DFT results

Task: estimate the MACE-MPA-0 (machine-learned potential) result for tetragonal Cu₂MnTiS₄ (I4̄2m) (remark: not the ground state).
Answer: B_0 69 GPa

Q: What does r2SCAN give for tetragonal In₂GaAlSb₄ (P4̄m2)?
A: The B_0 is 48 GPa.

Q: What does PET-OMat-S (machine-learned potential) give for cubic RuRhNiAl (F4̄3m)?
A: The B_0 is 203 GPa.

Q: What does SevenNet-l3i5 (machine-learned potential) give for tetragonal Cr₄MnFeB₄ (P4/m)?
A: The B_0 is 301 GPa.

Q: What does PET-MAD-S 1.6 (machine-learned potential) give for SnGePb4 (P3m1)?
A: The B_0 is 38 GPa.

Q: What does PBEsol give for trigonal LaIn₂N₃ (P3̄m1) (using the LaSc₂N₃ cell parameters)?
A: The B_0 is 210 GPa.

Task: estimate the LDA result for simple cubic germanium (Pm3̄m).
Answer: B_0 84 GPa
Measurements on Ge (diamond, Fd-3m) find a bulk modulus of 75 GPa (300 K).

Task: estimate the rev-vdW-DF2 result for tetragonal CaYAsS (P4/mmm).
Answer: B_0 70 GPa